amorphous In-Ga oxide (In:Ga = 3:1), Ga atom (bonded to 5 O; 3.90 Å from the defect) at an O vacancy holding one H (charge -1; as H on metal; the missing O was bonded to 1 In and 2 Ga; nearest metals Ga at 1.7 Å, Ga at 1.9 Å, In at 2.0 Å, In at 3.2 Å and Ga at 3.2 Å) by HSE06 on r2SCAN geometries (remark: such values missed their lab check; a learned potential made the glass; it may ionize in a larger cell; metals trap two of the electrons, and in HSE06 such forms are almost never as stable as charge +1) → C_Q (e²qQ/h) of ⁷¹Ga 9.4 MHz
amorphous InGaZnO4, Ga atom (neighbours O at 1.83, 1.87, 1.88 and 1.92 Å; nearest metal Zn at 2.89 Å; 2.22 Å from the defect) at an O vacancy (charge +2; the missing O was bonded to 2 In and 2 Ga; nearest metals Ga at 2.2 Å, In at 2.3 Å, Ga at 2.3 Å, In at 2.7 Å and Zn at 3.0 Å) by HSE06 on r2SCAN geometries (remark: such values missed their lab check; a learned potential made the glass; includes a lasting rearrangement of the glass) → C_Q (e²qQ/h) of ⁷¹Ga 58.4 MHz, electric-field-gradient (EFG) asymmetry η 0.14
In-Ga-O in the amorphous phase (In:Ga at. ratio 1:5), Ga atom (bonded to 5 O at 1.84 to 2.05 Å), sample 2, generated by quenching, no defect introduced by LAK on r2SCAN geometries (remark: such values missed their lab check; a learned potential made the glass) → C_Q (e²qQ/h) of ⁷¹Ga 18.3 MHz
amorphous Ga-Zn oxide (Ga:Zn = 5:1), Ga atom (bonded to 4 O; 3.85 Å from the defect) (the higher in coupling of 2 such) at interstitial H (charge +1; as a hydroxyl; nearest metals Ga at 2.5 Å, Ga at 2.5 Å, Zn at 2.6 Å, Zn at 2.9 Å and Ga at 3.1 Å) by LAK on r2SCAN geometries (remark: such values missed their lab check; a learned potential made the glass) → C_Q (e²qQ/h) of ⁷¹Ga 18.3 MHz